{"formula": "HgTe", "sg": "P3221", "case": "(10-10) surface, 13.7 Å film", "xc": "r2SCAN", "remark": "doubtful: it includes the strain energy of another functional's geometry", "γ_surf [J/m²]": 0.25}
{"formula": "Sc3Y2N5 (010)", "sg": "Immm", "case": "7.0 Å thick", "xc": "MACE-MPA-0 (machine-learned potential)", "γ_surf [J/m²]": 1.19}
{"formula": "AlInCO", "sg": "P3m1", "case": "(11-20) surface, 3.5 Å film", "xc": "PBEsol", "γ_surf [J/m²]": 0.58}
{"formula": "AuPt3 (111)", "sg": "Pm-3m", "case": "6.9 Å thick", "xc": "PBE", "γ_surf [J/m²]": 1.27}
{"formula": "Fe2B (101)", "sg": "I4/mcm", "case": "6.4 Å thick", "xc": "PBE", "remark": "doubtful: it includes the strain energy of another functional's geometry", "γ_surf [J/m²]": 2.61}
{"formula": "K3P (0001)", "sg": "P63/mmc", "case": "19.4 Å thick", "xc": "LDA", "γ_surf [J/m²]": 0.26}
{"formula": "RhPt", "sg": "P4/mmm", "case": "(101) surface, 11.3 Å film", "xc": "PBE", "γ_surf [J/m²]": 1.74}
{"formula": "MnNi (10-10)", "sg": "R-3m", "case": "4.9 Å thick", "xc": "PET-OMat-S (machine-learned potential)", "γ_surf [J/m²]": 2.32}
{"formula": "Hg2Mg (110)", "sg": "I4/mmm", "case": "11.1 Å thick", "xc": "PET-OMat-S (machine-learned potential)", "γ_surf [J/m²]": 0.25}
{"formula": "Ta3Hf (010)", "sg": "Cmmm", "case": "7.1 Å thick", "xc": "PBEsol", "γ_surf [J/m²]": 2.29}
{"formula": "ordered AlP0.75Sb0.25 (11-20)", "sg": "R3m", "case": "6.0 Å thick", "xc": "r2SCAN", "remark": "doubtful: it includes the strain energy of another functional's geometry", "γ_surf [J/m²]": 0.87}
{"formula": "ordered W0.5Mo0.5GeSi (100)", "sg": "C2/m", "case": "4.0 Å thick", "xc": "optB86b-vdW", "remark": "doubtful: it includes the strain energy of another functional's geometry", "γ_surf [J/m²]": 1.95}
{"formula": "MnMgN2 (110)", "sg": "I-42d", "case": "9.6 Å thick", "xc": "PBEsol", "remark": "doubtful", "γ_surf [J/m²]": 1.45}
{"formula": "FeCo (110)", "sg": "Pm-3m", "case": "3.9 Å thick", "xc": "EAM (force field)", "γ_surf [J/m²]": 1.75}
{"formula": "alpha-SnS (010)", "case": "6.0 Å thick", "xc": "PBE", "γ_surf [J/m²]": 0.39}
{"formula": "tetrataenite (NiFe)", "case": "(110) surface plane, 8.7 Å thick", "xc": "PBEsol", "γ_surf [J/m²]": 2.76}
{"formula": "NaCl-type YbTe (001)", "case": "12.5 Å thick", "xc": "MACE-MPA-0 (machine-learned potential)", "γ_surf [J/m²]": 0.41}
{"formula": "HfVO4", "sg": "P21", "case": "(001) surface, 14.9 Å film", "xc": "PBEsol", "γ_surf [J/m²]": 2.46}
{"formula": "HfNi2Si2", "sg": "I4/mmm", "case": "(100) surface, 7.5 Å film", "xc": "SevenNet-0 (machine-learned potential)", "γ_surf [J/m²]": 1.71}
{"formula": "Ta2ZrC3 (10-10)", "sg": "P-3m1", "case": "8.3 Å thick", "xc": "SCAN", "remark": "doubtful: it includes the strain energy of another functional's geometry", "γ_surf [J/m²]": 3.71}
{"formula": "WNiO4 (001)", "sg": "P2/c", "case": "9.8 Å thick", "xc": "SevenNet-l3i5 (machine-learned potential)", "γ_surf [J/m²]": 1.20}
{"formula": "KF (001)", "sg": "Fm-3m", "case": "10.8 Å thick", "xc": "PBEsol", "γ_surf [J/m²]": 0.19}
{"formula": "WTl2Cl6 (110)", "sg": "Fm-3m", "case": "10.7 Å thick", "xc": "PET-OMat-S (machine-learned potential)", "γ_surf [J/m²]": 0.05}
{"formula": "L12 FePd3 (111)", "case": "8.8 Å thick", "xc": "r2SCAN", "remark": "doubtful: it includes the strain energy of another functional's geometry", "γ_surf [J/m²]": 1.57}
{"formula": "In3AsSb2 (11-20)", "sg": "P3m1", "case": "4.5 Å thick", "xc": "PET-MAD-S 1.6 (machine-learned potential)", "γ_surf [J/m²]": 0.41}
{"formula": "half-Heusler SnCuMg (110)", "case": "10.9 Å thick", "xc": "LDA", "remark": "doubtful: it includes the strain energy of another functional's geometry", "γ_surf [J/m²]": 1.07}
{"formula": "ordered Ta0.5Nb0.5P (100)", "sg": "Imm2", "case": "10.0 Å thick", "xc": "PBE", "γ_surf [J/m²]": 2.70}
{"formula": "corundum-type Ti2O3 (10-11)", "sg": "R-3c", "case": "8.3 Å thick", "xc": "PBE+U", "remark": "doubtful: it includes the strain energy of another functional's geometry", "γ_surf [J/m²]": 1.58}
{"formula": "CuCsCl2Br (100)", "sg": "Cmcm", "case": "10.8 Å thick", "xc": "PET-OMat-S (machine-learned potential)", "γ_surf [J/m²]": 0.11}
{"formula": "SnInAg (010)", "sg": "Amm2", "case": "5.2 Å thick", "xc": "PBE", "remark": "doubtful: it includes the strain energy of another functional's geometry", "γ_surf [J/m²]": 0.49}
{"formula": "NiLaSi (110)", "sg": "I41md", "case": "5.8 Å thick", "xc": "PBEsol", "remark": "doubtful: it includes the strain energy of another functional's geometry", "γ_surf [J/m²]": 1.35}
{"formula": "ordered Cd0.5Zn0.5S0.5Se0.5 (11-20)", "sg": "P3m1", "case": "6.1 Å thick", "xc": "PBEsol", "γ_surf [J/m²]": 0.39}